| Compound | Space group | Functional | Remark | Result | experiment |
|---|---|---|---|---|---|
| BO | Pnnm | the RPA on formation and cohesion (on r2SCAN's orbitals) | - | ΔE$_{f}$^RPA -2.00 eV atom⁻¹; cohesive energy in the random-phase approximation 6.02 eV atom⁻¹ | - |
| WO$_{2}$ | P6$_{3}$/mmc | the RPA on formation and cohesion (on r2SCAN's orbitals) | - | ΔE$_{f}$^RPA -1.94 eV atom⁻¹; cohesive energy in the random-phase approximation 6.38 eV atom⁻¹ | WO2 (P21/c): formation enthalpy -134 kcal/mol; WO2 (monoclinic, P21/c): cohesive energy 6.6854 eV per atom (0 K) |
| rhombohedral Al$_{4}$C$_{3}$ | - | the RPA on formation and cohesion (on r2SCAN's orbitals) | - | ΔE$_{f}$^RPA -0.30 eV atom⁻¹; cohesive energy in the random-phase approximation 5.19 eV atom⁻¹ | formation enthalpy -51.6 kcal/mol (298 K) |
| PdScGe | P$\bar{6}$2m | the RPA on formation and cohesion (on r2SCAN's orbitals) | - | ΔE$_{f}$^RPA -0.96 eV atom⁻¹; cohesive energy in the random-phase approximation 4.75 eV atom⁻¹ | - |
| AlPtY | P$\bar{6}$m2 | the RPA on formation and cohesion (on r2SCAN's orbitals) | - | ΔE$_{f}$^RPA -1.06 eV atom⁻¹; cohesive energy in the random-phase approximation 5.42 eV atom⁻¹ | - |
| NbTe2 | P63/mmc | the RPA on formation and cohesion (on r2SCAN's orbitals) | - | ΔE$_{f}$^RPA -0.52 eV atom⁻¹; cohesive energy in the random-phase approximation 4.32 eV atom⁻¹ | - |
| AlSi$_{4}$C$_{4}$N | P3m1 | the RPA on formation and cohesion (on r2SCAN's orbitals) | - | ΔE$_{f}$^RPA -0.58 eV atom⁻¹; cohesive energy in the random-phase approximation 6.00 eV atom⁻¹ | - |
| AlSrC$_{2}$ | R$\bar{3}$m | the RPA on formation and cohesion (on r2SCAN's orbitals) | - | ΔE$_{f}$^RPA -0.17 eV atom⁻¹; cohesive energy in the random-phase approximation 4.91 eV atom⁻¹ | - |
| BC$_{8}$N | Cc | the RPA on formation and cohesion (on r2SCAN's orbitals) | - | ΔE$_{f}$^RPA -0.20 eV atom⁻¹; cohesive energy in the random-phase approximation 6.92 eV atom⁻¹ | - |
| SnLa$_{3}$ | Cmcm | the RPA on formation and cohesion (on r2SCAN's orbitals) | from white Sn | ΔE$_{f}$^RPA -0.49 eV atom⁻¹ | - |
| BeMg$_{2}$B$_{2}$C$_{3}$ | Amm2 | the RPA on formation and cohesion (on r2SCAN's orbitals) | - | ΔE$_{f}$^RPA -0.05 eV atom⁻¹; cohesive energy in the random-phase approximation 4.85 eV atom⁻¹ | - |
| BeBaSiO$_{4}$ | P6$_{3}$ | the RPA on formation and cohesion (on r2SCAN's orbitals) | - | ΔE$_{f}$^RPA -3.24 eV atom⁻¹; cohesive energy in the random-phase approximation 6.00 eV atom⁻¹ | - |
| Ca2In5Bi | Pbam | the RPA on formation and cohesion (on r2SCAN's orbitals) | from fcc In | ΔE$_{f}$^RPA -0.34 eV atom⁻¹ | - |
| Nb3O | R-3c | the RPA on formation and cohesion (on r2SCAN's orbitals) | - | ΔE$_{f}$^RPA -0.95 eV atom⁻¹; cohesive energy in the random-phase approximation 6.79 eV atom⁻¹ | - |
| IF$_{3}$ | Pnma | the RPA on formation and cohesion (on r2SCAN's orbitals) | - | ΔE$_{f}$^RPA -1.27 eV atom⁻¹; cohesive energy in the random-phase approximation 2.11 eV atom⁻¹ | - |
| Sc$_{3}$YO$_{6}$ | R3 | the RPA on formation and cohesion (on r2SCAN's orbitals) | - | ΔE$_{f}$^RPA -3.84 eV atom⁻¹; cohesive energy in the random-phase approximation 6.92 eV atom⁻¹ | - |